According to r2SCAN, PdP2S6 (space group C2) has a RI for light linearly polarised in the direction θ = 1° (from z), φ = 0° (from x) of 2.479, a RI for light linearly polarised in the direction θ = 89° (from z), φ = 180° (from x) of 3.639 and a refractive index for polarisation parallel to the b-axis of 3.667.
According to r2SCAN, TeSe2O6 (space group R3) has a n_o of 2.332 and a n (E ∥ c) of 1.971.
According to r2SCAN, HgAg2SiS4 (space group Pmn21) has a refractive index n_a (E ∥ a) of 2.567, a refractive index for polarisation parallel to the b-axis of 2.521 and a n (E ∥ c) of 2.646.
According to r2SCAN and r2SCAN+rVV10, GeTaF7 (space group P21) has a refractive index for polarisation parallel to the b-axis of 1.646, a RI for light linearly polarised in the direction θ = 74° (from z), φ = 180° (from x) of 1.656 and a RI for light linearly polarised in the direction θ = 16° (from z), φ = 0° (from x) of 1.696.
At the r2SCAN level, HgAg4Ge2S7 (space group Cc) shows a RI for light linearly polarised in the direction θ = 35° (from z), φ = 180° (from x) of 2.634, a refractive index for polarisation parallel to the b-axis of 2.638 and a RI for light linearly polarised in the direction θ = 55° (from z), φ = 0° (from x) of 2.771.
According to r2SCAN, Pr(HCO2)3 (space group R3m) has a n_o of 1.712 and a n (E ∥ c) of 1.696.
According to r2SCAN, TeO3 (space group P6322) has a n_o of 2.207 and a n (E ∥ c) of 2.259.
According to r2SCAN, BiScSe3 (space group R3m) has a n_o of 3.418 and a n (E ∥ c) of 2.854.
According to r2SCAN, Ti4Ca4GeSi3O20 (space group P1) has a RI for light linearly polarised in the direction θ = 90° (from z), φ = −161° (from x) of 1.964, a n (E ∥ c) of 1.972 and a RI for light linearly polarised in the direction θ = 90° (from z), φ = −71° (from x) of 2.168.
At the r2SCAN level, ZnGaAlF6 (space group P312) shows a n_o of 1.539 and a n (E ∥ c) of 1.547.
Experiment gives SiC (2H, P63mc) a refractive index of 2.7121 (at 435.8 nm, in the basal plane, prism). Experiment gives SiC (phase not stated) a refractive index of 2.6794 (single crystal, at 632.8 nm, along c). According to r2SCAN, SiC (space group P3m1) has a n_o of 2.554 and a n (E ∥ c) of 2.590.
At the r2SCAN level, Sn3PS4F3 (space group R3) shows a n_o of 2.028 and a n (E ∥ c) of 2.198.
According to r2SCAN, (H3O)In(HPO3)2 (space group P63mc) has a n_o of 1.639 and a n (E ∥ c) of 1.540.
At the r2SCAN level, Ta2Ba5O10 (space group Cmc21) shows a refractive index n_a (E ∥ a) of 1.958, a refractive index for polarisation parallel to the b-axis of 1.977 and a n (E ∥ c) of 2.016.
At the r2SCAN level, Ti2Zn2BaO7 (space group Imm2) shows a refractive index n_a (E ∥ a) of 2.245, a refractive index for polarisation parallel to the b-axis of 2.135 and a n (E ∥ c) of 2.039.
At the r2SCAN level, huntite-type TbAl3B4O12 shows a n_o of 1.782 and a n (E ∥ c) of 1.709.